Calculated properties

According to LAK, a two-dimensional (2D) nanosheet of Mo$_2$Se$_2$STe has an electron affinity of 3.88 eV.
At the DFT-PBEsol level, a (100)-oriented surface of orthorhombic VSnO$_4$ (Cmmm, no. 65) (13.0-Å-thick slab) shows an electron affinity of 6.31 eV.
According to rev-vdW-DF2, a sheet of hexagonal GaTe (P63/mmc) (1 layer) has an electron affinity of 4.05 eV.
At the DFT-PBEsol level, a (11-20)-oriented surface of hexagonal Ca$_3$S$_2$Se (P-6m2, no. 187) (6.0-Å-thick slab) shows an electron affinity of 2.53 eV.
At the DFT-r2SCAN level, the (100) surface of SiO2 (Pna21) (10.2 Å film) shows an electron affinity of 4.27 eV. Experiment gives SiO2 (phase not stated) an electron affinity of 0.9 eV.
According to DFT-PBEsol, a sheet of Sb2S3 (under -0.5% of biaxial strain in its plane) has an electron affinity of 5.09 eV.
At the PBE0@PBE level, a two-dimensional (2D) nanosheet of In$_5$GaSe$_6$ (remark: doubtful) shows an electron affinity of 3.64 eV.
According to rSCAN, a (100)-oriented surface of orthorhombic HfSnO$_4$ (Cmmm, no. 65) (13.4-Å-thick slab) has an electron affinity of 5.91 eV.
At the DFT (LDA) level, a (0001) surface slab of lithium niobate (LiNbO$_3$) (ca. 9 Å thick, outermost lithium exchanged for hydrogen) shows an electron affinity of 4.79 eV.
At the DFT-PBE level, a (11-20)-oriented surface of trigonal Ga$_3$PAsSb (P3m1, no. 156) (8.2-Å-thick slab) shows an electron affinity of 3.90 eV.
According to PBE0@PBE, the (110) surface of ZnO (F-43m) (9.7 Å film) has an electron affinity of 4.30 eV. In the lab, ZnO (P63mc) shows an electron affinity of 4.45 eV.
At the PBE+D3 level, a (001)-oriented surface of monoclinic GeSiO$_4$ (P2$_1$/c, no. 14) (9.4-Å-thick slab) shows an electron affinity of 4.65 eV.
According to DFT (LDA), a two-dimensional (2D) nanosheet of tetragonal MgSn$_3$O$_4$ (I4mm, no. 107) (layer count 1) (remark: doubtful) has an electron affinity of 2.27 eV.
According to DFT-PBEsol, neutral V$_{S}$ (site 1 of 6) in a sheet of arsenic trisulfide (As$_2$S$_3$) (20-site supercell) has an electron affinity of 3.61 eV.
At the DFT-PBE level, a (101)-oriented surface of tetragonal NaGaSe$_2$ (I4/mcm, no. 140) (7.4-Å-thick slab) shows an electron affinity of 3.49 eV.
According to PBE+D3(BJ), a two-dimensional (2D) nanosheet of trigonal Hf$_3$TiS$_8$ (P-3m1, no. 164) (2-layer stack) has an electron affinity of 5.55 eV.
According to AM05, a sheet of Ga3SbTe6 (remark: doubtful) has an electron affinity of 4.39 eV.
At the DFT-PBEsol level, a (100)-oriented surface of orthorhombic SnGeO$_4$ (Cmmm, no. 65) (9.7-Å-thick slab) shows an electron affinity of 7.12 eV.
According to HSE06@PBE, a two-dimensional (2D) nanosheet of trigonal InGaS$_2$ (P-3m1, no. 164) (layer count 1) (remark: doubtful) has an electron affinity of 3.83 eV.
According to DFT-HSE06, a (001) surface slab of lead fluoride (PbF$_2$) (ca. 8 Å thick, outermost lead exchanged for cadmium) has an electron affinity of 3.04 eV.
According to PBE+D3(BJ), a (11-20)-oriented surface of rhombohedral CdZnSe$_2$ (R3m, no. 160) (10.3-Å-thick slab) has an electron affinity of 4.13 eV.
According to DFT (LDA), a two-dimensional (2D) nanosheet of Sn$_2$SiGeSe$_2$S$_6$ has an electron affinity of 6.01 eV.
According to DFT-PBEsol, the (0001) surface of corundum-type In2O3 (R-3c) (9.7 Å film) has an electron affinity of 5.19 eV. In experiments on In2O3 (Ia-3), the electron affinity is 4.5 eV.
At the DFT-PBE level, a (001)-oriented surface of baddeleyite-type TaNO (5.1-Å-thick slab) shows an electron affinity of 4.86 eV.